DFT results

r2SCAN+rVV10 gives a surface Ir atom (bonded to O and 9 Ir, and to O of the adsorbate; 1.1 Å below the adsorbate-free surface's top heavy atom; one of 2 alike) beside intact adsorbed HCHO on Ir(111) slab with a p(2×2) array of O adatoms in threefold fcc positions (¼ monolayer) (coverage 0.98 per nm²) (remark: at best metastable, as a reacted form is lower) an internuclear distance of the iridium-oxygen bond of 2.04 Å, a shortest Ir–Ir bond length of 2.58 Å, a d_max(Ir–Ir) of 2.91 Å and an Ir–O(ads) bond length of 2.14 Å.
RPBE//rev-vdW-DF2 gives SiH3CH3* dissociating to SiH2CH3* + H* on Co/Si-terminated CoSi(100) at 0.6 iPr-dad/nm² (1.56 nm² cell, iPr-dad: 1,4-diisopropyl-1,4-diazabutadiene) (remark: the clean surface's value is doubtful; the clean surface's cell may differ in width) a transition-state energy relative to that on the clean surface, both referenced to the gas phase of 0.15 eV.
r2SCAN+rVV10 predicts that the reaction Si-Si + H2S → Si-SH + H-Si of one molecule with one Si-Si bond in hydrogenated amorphous silicon carbide (SiC:H) with 42% H (modelled as Si40C44H60) (at one 2.47 Å bond picked as typical, with the attacked Si bonded to 3 C and 1 Si, and the leaving Si to 3 C and 1 Si at angles of 101°, 110° and 119° to the bond) (remark: the glass is a bond-switching model) has a zero-point contribution to the precursor-state energy (referenced to the gas-phase molecule and pristine glass) of 0.11 eV, a zero-point energy correction to the transition-state energy relative to the free gas and the empty glass of 0.02 eV and a zero-point contribution to the energy of reaction (referenced to the isolated molecule and pristine glass) of 0.12 eV.
r2SCAN+rVV10 predicts that antipolar Pbca-ZrO2 with 6.25% of the host cations replaced by calcium and 3.12% of the oxygen sites left vacant to compensate (clamped to the polar phase's (001) plane at 0% biaxial strain, in its own lowest orientation, one quasi-random Zr30Ca2O62 cell) has an effective coordination number of calcium of 5.8, a mean Ca bond length of 2.312 Å, an effective coordination number of zirconium of 6.6, a mean Zr bond length of 2.142 Å, an effective coordination number of oxygen of 3.4 and a mean O bond length of 2.145 Å.
r2SCAN-D4/SMD//B3LYP-D4 predicts that the aqueous cleavage of the Si-O bond of SiF-O at a corner of the prism Si6O9, on the edge between its two triangles, whose other corners bear H (a cluster model of SiO2) by OH⁻ (3 further explicit waters, etchant at 1 mol/L, associative path) (remark: this method missed its lab check) has a Gibbs free energy of the reactant complex relative to the separated reactants at 25 °C of 35.9 kJ/mol, an activation free energy ΔG‡ from the isolated reactants to TS1 at 25 °C (H transfer with formation of the Si-O bond) of 44.1 kJ/mol, a Gibbs free energy of the intermediate (adduct) relative to the separated reactants at 25 °C of -45.5 kJ/mol, a Gibbs free energy change ΔG on going from the separated reactants to the second TS (Si–O scission) at 25 °C of -4.6 kJ/mol and a free energy of the product complex with respect to the isolated reactants at 25 °C of -50.3 kJ/mol.
r2SCAN+rVV10 predicts that a short-circuited capacitor of tetragonal P4mm PbZr0.5Ti0.5O3(001) with Ir-terminated IrAl(001) electrodes (16 cation planes thick, ending in (Zr,Ti)O2 below and PbO above, ordered alloy, CsCl-type IrAl strained to fit the film, abrupt single-domain model, polarized toward the top interface, planes counted from the interface that the polarization points away from) (remark: not checked against measurements; the electrode is strained by up to 5.7%) has a mean cation Bader charge q_Bader in cation plane 1 of 2.39 e, a mean cation Bader charge q_Bader in cation plane 2 of 1.41 e, a mean cation Bader charge q_Bader in cation plane 3 of 2.45 e, a mean cation Bader charge q_Bader in cation plane 4 of 1.40 e, a mean cation Bader charge q_Bader in cation plane 5 of 2.45 e and a mean cation Bader charge q_Bader in cation plane 6 of 1.40 e.
LAK on r2SCAN geometries gives a Ga atom (bonded to 5 O at 1.91 to 2.02 Å) in amorphous oxide with a metal composition of In:Ga:Zn = 10:1:1 (defect-free, quenched sample 6) (remark: such values missed their lab check; a learned potential made the glass; the sign means little, as η is near 1) a C_Q(⁷¹Ga) of 19.0 MHz.
r2SCAN ΔSCF gives Nb on Hf's site next to a vacancy of Hf in monoclinic HfO2 in P21/c (charge -3, atom: O with 1 Nb at 1.85 Å and 1 Hf at 2.02 Å, 1.9 Å from the defect) (remark: such values missed their lab check) an O 1s XPS chemical shift vs. the equivalent site in the defect-free crystal of -0.76 eV, an O 1s core-level binding energy shift relative to the average over O sites in the perfect crystal of -1.00 eV, an O 1s BE shift due to initial-state effects, relative to the same lattice site in the pristine bulk of -0.39 eV and a final-state contribution to the O 1s core-level shift relative to the same site in the perfect crystal of -0.37 eV.
r2SCAN on HSE06 geometries gives the (Ge(Al)–Be(Al)) defect complex in wurtzite aluminum nitride (charge -1, spin 1/2, about Cs symmetry, nucleus: Ge with 4 N at 1.95 to 2.00 Å, part of the defect and with the most spin) (remark: this charge is never the stable one; the sign means little, as η is near 1) a CQ(⁷³Ge) of -17.1 MHz.
rev-vdW-DF2//r2SCAN+rVV10 gives the removal of one surface atom as AuF(g) on Au(100) slab, initially bare, with F surface coverage of 23.8 atoms per square nanometre (1.34 nm² cell) (remark: not checked against measurements; a rebuilt layer, which a real surface needn't reach; an upper bound) a ΔE_removal at the most favorable site found, with any ligands drawn from the surface of 2.95 eV.
HSE06 ΔSCF gives a Si atom (bonded to 4 O at 1.59 to 1.67 Å; 2.2 Å from the defect's centre; 1.0 Å into the amorphous SiO2 from the interface) at interstitial H (charge +1; 0.1 Å into the amorphous SiO2 from the interface) in a stack of amorphous SiO2 with an amorphous HfO2 overlayer (remark: atoms' shifts narrowly missed their lab check; one small model of the interface; the frozen core made Si's shifts 12% too large in test molecules) a ΔBE(Si 2p) vs. the interior mean of defect-free amorphous SiO2 of 0.67 eV.
ωB97M-V/C-PCM//B3LYP-D4 predicts that the NH3-promoted aqueous hydrolysis of the Si-Si bond of SiF3-SiH3 (Si cluster model) (3 further explicit waters, etchant at 1 mol/L, associative path) (remark: this method missed its lab check) has a free energy of the product complex with respect to the isolated reactants at 25 °C of -147.0 kJ/mol.
r2SCAN on HSE06 geometries gives the (O(i)–W(Hf)) defect complex in HZO in Pc (polar orthorhombic phase, Hf and Zr in alternate (001) planes, charge +1, spin 1/2, about C1 symmetry, nucleus: Zr with 8 O at 2.13 to 2.46 Å, 4.4 Å from the atom with the most spin) (remark: this charge is never the stable one) a Voronoi atomic spin population ρ of 0.012 electrons.
PBEsol on HSE06 geometries gives C on O's site in beta-Ga2O3 in C2/m (charge -1, spin 1/2, on the O site with 3 Ga at a mean 1.87 Å, about Cs symmetry, nucleus: Ga with 4 O at 1.84 to 1.85 Å, 3.36 Å from the atom with the most spin, mean of 2 alike) (remark: the isotropic part lacks core polarization) a Fermi contact term for ⁶⁹Ga of -3.46 MHz and an anisotropic part (A∥ − a_iso)/2 of the ⁶⁹Ga hyperfine interaction of 0.29 MHz.
optB88-vdW//rev-vdW-DF2 gives adsorbed Al(CH3)I2 on the Al-terminated ZrAl3(110) slab in the D0₂₃ structure (remark: the same calculation in rev-vdW-DF2 missed its lab check on binding energies; some starts fell apart, so it may be short-lived) a harmonic-oscillator adsorption free energy at 10 Pa, 200 °C of -0.57 eV, a harmonic-oscillator adsorption free energy at 10 Pa, 300 °C of -0.28 eV and a harmonic-oscillator adsorption free energy at 10 Pa, 400 °C of -0.01 eV.
r2SCAN+rVV10 gives the reaction Ga-N-H* + SiH2Cl2 → Ga-N-SiH2Cl* + HCl (next cycle's ligand exchange; following N-H* + GaMe3 → N-GaMe2* + CH4 and then N-GaMe2* + NH3 → N-GaMe(NH2)* + CH4 and then N-GaMe(NH2)* + NH3 → N-Ga(NH2)2* + CH4; the grafted Ga is bonded to one N and one NH2 of the surface) on β-Si3N4(0001) surface with 6.0 NH2/nm² and 6.0 NH/nm² (1.50 nm² cell) a Δμz per cell (z outward, surface after the step minus surface before, any gaseous product removed) of -0.40 e Å.
r2SCAN+rVV10 gives the reaction Si-C + CH3OH → Si-OCH3 + H-C of one molecule with one Si-C bond in amorphous SiOCN with 11% H (modelled as Si40O40N18C10H14) (mean over 3 typical bonds) (remark: this method missed its lab check on reaction energies; the glass is a bond-switching model) a net reaction energy E_rxn (reference: molecule in vacuum and empty glass matrix, negative values favorable) of 0.74 eV.
DD-r2SCAN gives S on O's site next to Sn on Si's site in alpha-quartz SiO2 in P3221 (net spin 0 μB at charge +2 and 1 μB at charge +1, in a metastable form at charge +2) (remark: it has rearranged away from the named sites; one charge is never the lowest (negative U)) a (2+/+) double donor level above the valence band of 1.85 eV and a (2+/+) double donor level below the conduction band of 8.73 eV.
optB88-vdW//rev-vdW-DF2 gives CH3OH* → CH2OH* + H* on Mo(110) precovered with 3.6 PF3/nm² (1.12 nm² cell) (remark: the same calculation in rev-vdW-DF2 missed its lab check on clean surfaces' barriers; any barrier to entering the layer is left out) an apparent activation barrier, referenced to the gas-phase reactant of -0.42 eV.
rev-vdW-DF2 with spin-orbit coupling gives an AbbA BccB-stacked parallel GaS bilayer (at +2% biaxial strain, sites lettered from the bottom, anions in capitals) (remark: not checked against measurements) a site-averaged interlayer electrostatic potential difference φ_upper − φ_lower of -11.2 mV.
HSE06 hybrid DFT predicts that interstitial H near the Si(001)/HfSiO4 interface (0.1 Å into the Si from interface 2, the lower (001) face of Si against HfSiO4, bonded to 1 O at charge +1, bonded to 1 Si at charge -1, Fermi level at the VBM of Si, against H2 molecules) (remark: one site in one model; its rebonding leaves an atom further out short of a bond; not checked against measurements) has a defect formation energy in charge state 0 of 1.40 eV and a defect formation energy in charge state -1 of 1.90 eV.
rev-vdW-DF2//r2SCAN+rVV10 predicts that the ligand transfer F* + HI → I* + HF, which hands I to a top Zn atom (originally bonded to 4 F and 1 O) on fluorinated wurtzite ZnO(10-10), with 11.9 F per nm² (1.34 nm² cell) (remark: r2SCAN+rVV10 missed its lab check on barriers; a more strongly bound state lies off this path; the surface is metastable, as it has a lower form) has a max_(i<j) (Ej − Ei) along the reaction path, including desorption of 0.10 eV.
PBEsol on rescaled r2SCAN geometries predicts that an unsupported (110) film with a thickness of 0.64 nm, made of hafnium nitride in Fm-3m (4 atomic layers) (remark: functionals differ widely on its moments; a lower magnetic state may have been missed) has a Fermi-level DOS per atom of 0.476 states/(eV atom).
LAK on r2SCAN geometries predicts that a Zn atom (bonded to 4 O at 1.95 to 2.04 Å) in a-InZnO (In:Zn = 1:3) (defect-free, quenched sample 5) (remark: such values missed their lab check; a learned potential made the glass) has a ⁶⁷Zn NQCC (C_Q) of 17.5 MHz.
DD-RSH-CAM predicts that the point defect Pd(Ti) in tetragonal perovskite barium titanate (remark: the perfect host is probably unstable at 0 K) has a dNN(Pd–O) at q = 0 of 1.93 Å, a displacement of Pd from the lattice site in charge state 0 of 0.18 Å, a dNN(Pd–O) at q = -2 of 2.18 Å, a displacement of Pd from the lattice site in charge state -2 of 0.11 Å, a dNN(Pd–O) at q = -3 of 2.20 Å and a displacement of Pd from the lattice site in charge state -3 of 0.10 Å.
HSE06 on r2SCAN geometries predicts that an In atom (bonded to 5 O; 3.19 Å from the defect) at an O vacancy holding one H (charge +1; as H on metal; the missing O was bonded to 1 In and 2 Ga; nearest metals Ga at 1.7 Å, In at 2.2 Å, Ga at 2.4 Å, In at 3.2 Å and Ga at 3.6 Å) in a-InGaO (In:Ga = 1:2) (remark: such values missed their lab check, which had only other elements; a learned potential made the glass) has a nuclear quadrupole interaction constant C_Q(¹¹⁵In) of -317 MHz.
RPBE gives WC in P-6m2 (WC-type structure, under a constant hydrostatic pressure of 8 GPa, in tension along [0001], other stresses relaxed, stress and strain counted from the hydrostatic state) (remark: past the first instability in r2SCAN) a true stress at 30% tensile strain of 108.1 GPa, a true stress at 32.5% tensile strain of 106.7 GPa and a true stress at 35% tensile strain of 104.2 GPa.
LAK on r2SCAN geometries gives a Zn atom (bonded to 3 O; to 4 O without the defect; 3.34 Å from the defect) at an O vacancy holding two H (charge +2; as one H on metal and a hydroxyl; the missing O was bonded to 2 Ga and 1 Zn; nearest metals Ga at 1.9 Å, Ga at 1.9 Å, Ga at 2.9 Å, Zn at 3.0 Å and Zn at 3.3 Å) in a-GaZnO (Ga:Zn = 1:2) (remark: such values missed their lab check; a learned potential made the glass) a ⁶⁷Zn NQCC (C_Q) of 52.6 MHz.
HISS gives Sn substituting for Ga near the a-Al2O3/a-InGa3Zn2O8 interface (0.7 Å into the amorphous InGa3Zn2O8 from interface 1, at a site bonded to 4 O) (remark: one site in one model; shallow levels aren't counted; includes a wider rearrangement of the stack) an equilibrium charge state for EF = E_VBM of a-InGa3Zn2O8 of 1 e and a thermodynamically stable charge state for EF at the a-InGa3Zn2O8 CBM of -1 e.
HSE06 ΔSCF on r2SCAN geometries predicts that a Zn atom (neighbours O at 1.92, 2.00 and 2.02 Å; H at 1.67 Å; nearest metal Zn at 2.86 Å; 1.67 Å from the defect) at interstitial H (charge -1; as H on metal; nearest metals Zn at 1.7 Å, In at 2.0 Å, Zn at 2.8 Å, In at 3.3 Å and Zn at 3.4 Å) in amorphous oxide with a metal composition of In:Ga:Zn = 1:1:4 (remark: not checked against measurements; a learned potential made the glass; usually not the lowest form at this charge; without the cell's charged background, about 0.2 eV higher per unit of positive charge) has a ΔEB(Zn 2p) with respect to the pristine-film Zn average of 0.20 eV.
r2SCAN meta-GGA predicts that centrosymmetric orthorhombic (Pbcn) HfO2 with La dopants on 6.25% and V dopants on 6.25% of the metal sites (stress-free, one quasi-random Hf28La2V2O64 cell) (remark: not checked against measurements) has a theoretical electronic band gap (counting any defect levels) of 2.49 eV.
r2SCAN+rVV10 predicts that the band of the bend of OH bonded to Ga (the lower in wavenumber of 2 such; one mode per cell) at the reacting site before the step O-ZrCl3* + H2O → O-ZrCl2(OH)* + HCl (earlier: ZrCl4 binds at O-H and loses Cl as HCl) on amorphous InGaZnO4 with a surface OH density of 6.9 nm⁻² (1.2 nm² cell) (remark: not checked against measurements; one small patch, and a learned potential made the glass; other bonds also changed, which the equation doesn't show) has an IR band intensity per simulation cell (electric field along the surface normal) of 12 km/mol.